Calculated properties

Formula	System	Theory	Remark	Result
Si dangling bond with mixed Ge/O/Si backbonding near the interface of a HfO₂/SiO₂ stack on Si₀.₅Ge₀.₅(001) pseudomorphic to Si	0.4 Å into the Si0.5Ge0.5 from interface 4, the lower (001) face of Si0.5Ge0.5 against SiO2, total charge 0, reaction: among the atoms of Si• + HF, a step that breaks Hf-F and forms Si-F	HISS + transition-state theory with a kT/h prefactor	one path at one site in one model; a more direct path may be much lower; the reactants have a lower arrangement; not checked against measurements	log10 of the forward rate per second at 125 °C -9.5; log10 of the forward rate per second at 400 °C -0.1
Si dangling bond with mixed Ge/O/Si backbonding near the interface of a HfO₂/SiO₂ stack on Si₀.₇₅Ge₀.₂₅(001) pseudomorphic to Si	0.6 Å into the Si0.75Ge0.25 from interface 1, the upper (001) face of Si0.75Ge0.25 against SiO2, total charge 0, reaction: Si-F → bare Si + F in a nearby bond	RPBE + transition-state theory with a kT/h prefactor	one path at one site in one model; the bonds that change differ from those named; a higher saddle may be missing; more than one step, with one saddle converged; not checked against measurements	log10 of the forward rate per second at 125 °C -23.4; log10 of the forward rate per second at 400 °C -8.3; log10 k_reverse (s⁻¹) at 125 °C 4.7; log10 k_reverse (s⁻¹) at 400 °C 8.3